rev-vdW-DF2 predicts that CH2C(CH2)CH2O adsorbed on Ru(0001) has a shortest bond from adsorbate C to surface Ru of 2.10 Å, a shortest bond from adsorbate O to surface Ru of 2.14 Å, a longest C-C bond length within the adsorbate of 1.52 Å and a C-O bond length within the adsorbate of 1.44 Å.
RPBE on rescaled r2SCAN geometries predicts that oxygen trapped by the silicon vacancy in dinickel silicide (Ni2Si) in Pnma, orthorhombic (O coordinated by 1 Si and 4 Ni) (remark: not checked against measurements) has a binding energy of interstitial O to the vacancy (positive if they attract, without zero-point energy) of 0.65 eV and a binding energy of interstitial O to the vacancy (positive if they attract, with zero-point energy from r2SCAN) of 0.63 eV.
rev-vdW-DF2 predicts that the band of the antisymmetric Si-O stretch of O bonded to two Si (one mode per cell) at the reacting site after the step O-H* + SiMe3Cl → O-SiMe3* + HCl on amorphous SiO2 with 4.1 OH per nm² (1.5 nm² cell) (remark: not checked against measurements; one small patch, and a learned potential made the glass; the product may have lower forms) has an infrared intensity (per cell, field normal to the surface) of 240 km/mol.
rev-vdW-DF2 gives inward migration of O at the C54-TiSi2(111) surface with Si termination (axes a < b < c, the most weakly bound atom of an adsorbed layer of 10.3 O atoms/nm² (7 per cell), with the others left on the surface, from its most stable site up to 2.15 Å deep to that 2.15 to 4.3 Å deep) (remark: not checked against measurements; the clean surface is partly reconstructed; metastable, as a structure with another adatom moved lies lower; rough, as the saddle is mainly a motion of other atoms) a zero-point correction to the barrier of -0.01 eV and a rate prefactor (300 °C) of 5.8e+12 s⁻¹.
transition-state theory on rev-vdW-DF2//r2SCAN+rVV10 gives the reaction O-H* + HfCl4 → O-HfCl3* + HCl at a full inhibitor layer of aniline (bound by aniline + OH* → C6H6N* + H2O; 4.2 per nm²) on Cu2O(100) with 5.6 bridging OH per nm² (a model of copper's native oxide) (1.43 nm² cell, gas at 10 Pa) (remark: not checked against measurements; with estimated vibrations) a log10 of the rate constant of the reaction from the adsorbed state in s⁻¹ (250 °C) of -5.5.
binary-encounter-Bethe (BEB) theory on Hartree-Fock orbitals with an ωB97M-V threshold gives gaseous GeCl2(CO) (name: carbonyldichlorogermanium) (remark: not checked against measurements) a total electron-impact ionization cross section at 12 eV of 0.333 Å², a total electron-impact ionization cross section at 15 eV of 1.73 Å², a total electron-impact ionization cross section at 20 eV of 4.47 Å², a total electron-impact ionization cross section at 30 eV of 8.38 Å², a total electron-impact ionization cross section at 50 eV of 11.5 Å² and a total electron-impact ionization cross section at 70 eV of 12.0 Å².
r2SCAN+rVV10//rev-vdW-DF2 predicts that the reaction AlH(Cp)* → AlH* + (Cp)* on Al-terminated γ-TiAl(110) (remark: this method puts whole depositions too far uphill; the slab's lower magnetic state isn't used) has a reaction energy (each species adsorbed separately) of 0.32 eV.
ωB97M-V//ωB97X-D3(BJ) predicts that the gas-phase dissociative ionization e⁻ + AsH(OMe) → As(OMe) + H⁺ + 2 e⁻ (remark: not checked against measurements) has a thermochemical threshold energy at 0 K of 16.30 eV.
r2SCAN with a full core hole predicts that an O atom (neighbours Ga at 1.94 Å (which has 5 O), Zn at 2.00 Å (4 O), Zn at 2.11 Å (5 O), In at 2.11 Å (5 O)) in non-crystalline In–Ga–Zn oxide with [In]:[Ga]:[Zn] = 1:1:4 (quenched sample no. 1, free of defects, convolved with a 1 eV broadening function, energies calibrated on the observed peak of ZnO) (remark: not checked against measurements; a learned potential made the glass) has a peak cross-section of the O K-edge absorption (1st of 2 peaks) of 1.00 Mb and a peak cross-section of the O K-edge absorption (2nd of 2 peaks) of 0.81 Mb.
optB88-vdW//rev-vdW-DF2 gives Co(CH3CH(CH3)NCHCNCH(CH3)CH3)(ads) on CoSi2(111) with outermost Si layer (remark: the same calculation in rev-vdW-DF2 missed its lab check) a formation energy (against Co(s), CH4(g), NH3(g) and H2(g)) of 5.47 eV.
PBE0-D3(BJ)/SMD//B3LYP-D4 gives the cleavage of the Si–Si bond in the Si cluster model SiH2(SiH3)-SiH3 by aqueous HF2⁻ (explicit solvation by 3 further H2O, 1 mol dm⁻³ etchant, associative mechanism as an alternative to the lowest route found) (remark: this method missed its lab check) a Gibbs energy barrier at 25 °C (largest rise from the reactants or any minimum reached first) of 117.2 kJ/mol.
a collision-limit estimate on PBE0-D3(BJ) with Lindemann falloff gives the gas-phase reaction AlH2(CH2CHCH2) → AlH(CH2CHCH2) + H (remark: not checked against measurements) a log10 of an upper bound on the rate constant in s⁻¹ (300 °C, in 100 Pa of N2) of -12.8.
RPBE ΔSCF on r2SCAN+rVV10 geometries gives a Mo atom (in Cl4Mo; bonded to 4 Cl, and to 3 Mo of the surface) of the adsorbed product of the step MoCl5 → MoCl4* + Cl* on bare Mo(110) surface (surface concentration Γ = 0.89 nm⁻²) (remark: its lab check passed, but had no case like this; the product may have lower forms; less sure for a transition metal in a compound) a core-level Mo 3d5/2 binding energy (from the Fermi level, calibrated to one measured line) of 227.80 eV and a core-level Mo 3d5/2 binding-energy shift (relative to the substrate's own line) of -0.09 eV.
r2SCAN meta-GGA predicts that one Ga interstitial in porous carbon-doped oxide (SiCOH) with a methyl-to-Si ratio of 2/3 (net charge 0, mean of per-cell minimum-energy sites) (remark: the glass is a bond-switching model) has a Bader charge of Ga of 0.10 e and a net spin moment of 1 μB.
HSE06-D3(BJ)//r2SCAN+rVV10 gives the etch step (*Si)2(*SiBr)SiBr + HBr(g) → (*Si)2SiBr2 + *SiHBr (HBr breaking the Si-Si dimer bond) on mono-Br-terminated Si(100)-(2×1) (one Br bonded to each dimer atom) (1.18 nm² surface cell) (remark: not checked against measurements) an adsorption energy before reaction (negative if bound) of -0.23 eV and a reaction energy (from the separated reactants to the product) of 0.40 eV.
r2SCAN+rVV10 gives wurtzite AlN alloyed with Mg and Zr at 8.33% and 8.33% of the cation sites, respectively ((0001) film, -1% biaxial strain, one Al40Mg4Zr4N48 SQS) (remark: not checked against measurements) a lattice constant a of 3.142 Å and a lattice constant c of 5.041 Å.
one-shot HSE06 on r2SCAN+rVV10 orbitals and geometries predicts that an unsupported 5-cation-layer ZrO2 (-111) slab cleaved from the monoclinic P21/c phase (with 1 adsorbed H2O per face in a 44 Å² surface unit cell) (remark: not checked against measurements) has an energy relative to the bulk monoclinic (P21/c) phase and free H2O at 0 K of 172.0 meV per cation.
scalar-relativistic r2SCAN predicts that an isolated pair of neutral O and K atoms (lowest electronic state found, the interaction energy over the bare nuclei's repulsion) (remark: not checked against measurements) has a screening function (0.1 Å apart) of 0.512, a screening function (0.125 Å apart) of 0.449, a screening function (0.15 Å apart) of 0.398, a screening function (0.2 Å apart) of 0.313, a screening function (0.25 Å apart) of 0.247 and a screening function (0.3 Å apart) of 0.196.
GGA-PBEsol gives vacancy-compensated Y-doped Pca2₁ Hf0.5Zr0.5O2, Y on 6.25% of cation sites and vacancies on 1.56% of O sites ((001) film, +2% biaxial strain, Hf15Zr15Y2O63 SQS cell, single domain, axis 1 = long axis, axis 3 ∥ P (fluorite reference)) (remark: not checked against measurements) an elastic constant C44 of 76 GPa, an elastic constant C55 of 60 GPa and an elastic constant C66 of 92 GPa.
r2SCAN meta-GGA predicts that an O atom (bonded to 2 In and 1 Zn at 1.91 to 2.18 Å) in reduced-density amorphous InGaZnO4 (ρ = 4.75 g cm⁻³) (pristine, quenched model 3) (remark: such values missed their lab check; a learned potential made the glass; the sign means little, as η is near 1) has a quadrupole coupling C_Q of ¹⁷O of -3.24 MHz and a field-gradient asymmetry η of 0.93.
rev-vdW-DF2 predicts that NHNH on Ir(211) has a zero-point energy change on adsorption of 0.09 eV, a net Bader charge on the adsorbate of -0.25 e, a work function change on adsorption (one adsorbate per 1.09 nm²) of -0.94 eV and a highest harmonic wavenumber of the adsorbate of 3339 cm-1.
RPBE-D3//r2SCAN+rVV10 predicts that CH4/monolayer WSe2, freestanding (adsorbed as the whole molecule, 0.66 per square nanometre) (remark: not checked against measurements) has an adsorption energy (negative if bound) of -0.15 eV.
DD-r2SCAN gives P on Ge's site in alpha-quartz GeO2 in P3121 (in its lowest form at each charge) (remark: not checked against measurements) a relaxation volume (charge +1, Fermi level at the valence band top) of -10.8 Å³, a relaxation volume (charge +1, Fermi level at the conduction band bottom) of -3.2 Å³, a slope of the formation energy with tensile biaxial strain in the (001) plane (charge +1, Fermi level at the valence band top) of 35 meV/%, a slope of the formation energy with tensile strain under uniaxial stress along [100] (charge +1, Fermi level at the valence band top, minimum over orientations) of -1 meV/% and a slope of the formation energy with tensile strain under uniaxial stress along [100] (charge +1, Fermi level at the valence band top, maximum over orientations) of 20 meV/%.
rev-vdW-DF2 gives the reaction SiClI3* → SiClI2* + I* on Si-terminated ZrSi2(021) (axes c < a < b) (remark: this method missed its lab check; the path may rise further; only an estimate, as no saddle converged; the top lies below the separated reactants or products) an activation barrier from the adsorbed reactant of -0.01 eV and an energy of the transition state relative to the gas-phase reactant of -0.93 eV.